With PBE+D3(BJ), we obtain for a freestanding sheet of rhombohedral WS2 (4 monolayers) an average nearest-neighbour interatomic distance of 2.408 angstrom, an out-of-plane distance between the outermost atoms of 21.33 angstrom and an average interlayer distance d of 6.059 angstrom. Calculations on the GePb3C3Sn(11-20) surface (space group P3m1, no. 156) (9.9 Å thick film) with DFT (PBEsol) yield an average nearest-neighbour interatomic distance of 2.274 angstrom, a slab thickness d between the centres of the outermost atoms of 9.473 angstrom and a shortest interatomic distance d_min of 2.075 angstrom. Calculations on the Pb2SSe(11-20) surface (space group R-3m, no. 166) (6.4 Å thick film) with DFT (PBEsol) yield an average nearest-neighbour interatomic distance of 2.889 angstrom, a slab thickness d between the centres of the outermost atoms of 4.192 angstrom and a shortest interatomic distance d_min of 2.854 angstrom. With DFT (PBE), we obtain for the (010) surface of marcasite FeTe2 (space group Pnnm) (9.4 Å film) (remark: doubtful) an average nearest-neighbour interatomic distance of 2.499 angstrom, a slab thickness d between the centres of the outermost atoms of 8.164 angstrom and a shortest interatomic distance d_min of 2.430 angstrom. Calculations on the CuGaSeTe(010) surface (space group Cc, no. 9) (12.3 Å thick film) with DFT (PBEsol) yield an average nearest-neighbour interatomic distance of 2.424 angstrom, a slab thickness d between the centres of the outermost atoms of 10.84 angstrom and a shortest interatomic distance d_min of 2.324 angstrom. Calculations on the Ga3P2As(010) surface (space group Imm2, no. 44) (11.7 Å thick film) with DFT (PBEsol) yield an average nearest-neighbour interatomic distance of 2.356 angstrom, a slab thickness d between the centres of the outermost atoms of 10.18 angstrom and a shortest interatomic distance d_min of 2.329 angstrom. Calculations on the PtNiGeSi(100) surface (space group Pmn21, no. 31) (7.0 Å thick film) with DFT (PBEsol) yield an average nearest-neighbour interatomic distance of 2.329 angstrom, a slab thickness d between the centres of the outermost atoms of 5.580 angstrom and a shortest interatomic distance d_min of 2.224 angstrom. With DFT (PBE), we obtain for the Mn2B(101) surface (space group I4/mcm, no. 140) (6.4 Å thick film) (remark: doubtful) an average nearest-neighbour interatomic distance of 2.062 angstrom, a slab thickness d between the centres of the outermost atoms of 5.083 angstrom and a shortest interatomic distance d_min of 1.945 angstrom. With DFT (PBEsol), we obtain for the (11-20) surface of AlBNSb (space group R3m) (8.5 Å film) an average nearest-neighbour interatomic distance of 1.785 angstrom, a slab thickness d between the centres of the outermost atoms of 7.821 angstrom and a shortest interatomic distance d_min of 1.413 angstrom. Calculations on a (0001)-oriented film of Cu (approximately 15 Å thick, with Ag on the outermost Cu sites) with DFT (PBE) yield an average nearest-neighbour interatomic distance of 2.563 angstrom, an out-of-plane distance between the outermost atoms of 13.12 angstrom and a substituent–host NN distance in the slab of 2.817 angstrom. With DFT-LDA, we obtain for the In2GaAs3(100) surface (space group I-4m2, no. 119) (4.2 Å thick film) an average nearest-neighbour interatomic distance of 2.482 angstrom, a slab thickness d between the centres of the outermost atoms of 2.713 angstrom and a shortest interatomic distance d_min of 2.380 angstrom. With DFT (PBE), we obtain for the MgPtO2(11-20) surface (space group R-3m, no. 166) (7.4 Å thick film) an average nearest-neighbour interatomic distance of 1.955 angstrom, a slab thickness d between the centres of the outermost atoms of 5.975 angstrom and a shortest interatomic distance d_min of 1.916 angstrom. Calculations on the Ni2Si(100) surface (space group Pnma, no. 62) (7.5 Å thick film) with DFT (PBE) yield an average nearest-neighbour interatomic distance of 2.312 angstrom, a slab thickness d between the centres of the outermost atoms of 6.651 angstrom and a shortest interatomic distance d_min of 2.270 angstrom. With DFT (PBEsol), we obtain for the ZrGeO4(001) surface (space group I41/a, no. 88) (7.9 Å thick film) an average nearest-neighbour interatomic distance of 1.835 angstrom, a slab thickness d between the centres of the outermost atoms of 7.048 angstrom and a shortest interatomic distance d_min of 1.781 angstrom. Calculations on the Al2AsSb(11-20) surface (space group R3m, no. 160) (4.2 Å thick film) with DFT (PBEsol) yield an average nearest-neighbour interatomic distance of 2.465 angstrom, a slab thickness d between the centres of the outermost atoms of 2.915 angstrom and a shortest interatomic distance d_min of 2.404 angstrom. With DFT (PBEsol), we obtain for the VTaC2(110) surface (space group P4/mmm, no. 123) (6.5 Å thick film) an average nearest-neighbour interatomic distance of 2.082 angstrom, a slab thickness d between the centres of the outermost atoms of 4.461 angstrom and a shortest interatomic distance d_min of 1.965 angstrom. Calculations on the Ag(111) surface (space group Fm-3m, no. 225) (4.8 Å thick film) with DFT (PBE) yield an average nearest-neighbour interatomic distance of 2.934 angstrom, a slab thickness d between the centres of the outermost atoms of 2.430 angstrom and a shortest interatomic distance d_min of 2.934 angstrom. Calculations on the (11-20) surface of BaSrF4 (space group R-3m) (6.4 Å film) with DFT (PBE) yield an average nearest-neighbour interatomic distance of 2.519 angstrom, a slab thickness d between the centres of the outermost atoms of 4.332 angstrom and a shortest interatomic distance d_min of 2.436 angstrom. Calculations on the NiCu(11-20) surface (space group P-6m2, no. 187) (4.9 Å thick film) with DFT (PBEsol) yield an average nearest-neighbour interatomic distance of 2.381 angstrom, a slab thickness d between the centres of the outermost atoms of 3.632 angstrom and a shortest interatomic distance d_min of 2.348 angstrom. Calculations on the (10-10) surface of CuSe (space group P63/mmc) (6.7 Å film) with DFT (PBE) yield an average nearest-neighbour interatomic distance of 2.521 angstrom, a slab thickness d between the centres of the outermost atoms of 5.467 angstrom and a shortest interatomic distance d_min of 2.490 angstrom. With DFT (PBEsol), we obtain for the antifluorite Mg2Sn(111) surface (space group Fm-3m, no. 225) (7.8 Å thick film) an average nearest-neighbour interatomic distance of 2.859 angstrom, a slab thickness d between the centres of the outermost atoms of 5.269 angstrom and a shortest interatomic distance d_min of 2.813 angstrom. Calculations on a freestanding sheet of alpha-As2Te3 (2 monolayers) with r²SCAN+D3(BJ) yield an average nearest-neighbour interatomic distance of 2.702 angstrom, an out-of-plane distance between the outermost atoms of 13.52 angstrom and an average interlayer distance d of 7.281 angstrom. With DFT (PBEsol), we obtain for the LiNiO2(100) surface (space group C2/m, no. 12) (9.5 Å thick film) an average nearest-neighbour interatomic distance of 1.896 angstrom, a slab thickness d between the centres of the outermost atoms of 9.029 angstrom and a shortest interatomic distance d_min of 1.817 angstrom. Calculations on the ZrMoP2(010) surface (space group Imm2, no. 44) (3.4 Å thick film) with DFT (PBEsol) yield an average nearest-neighbour interatomic distance of 2.417 angstrom, a slab thickness d between the centres of the outermost atoms of 4.821 angstrom and a shortest interatomic distance d_min of 2.382 angstrom.